Crystal	Symmetry	System	Method	Result
alpha-SnSe	-	+1.6% strain along [100], no Poisson relaxation	LDA	energy relative to the unstrained cell 1.327 meV/atom; uniaxial stress, positive in tension 0.993 GPa
Ba3 O4 Pt1	I4/mmm	under biaxial strain of +1% in the (001) plane, other dimensions fixed	BEEF-vdW	energy relative to the unstrained cell 2.959 meV/atom; mean in-plane stress, positive in tension 2.693 GPa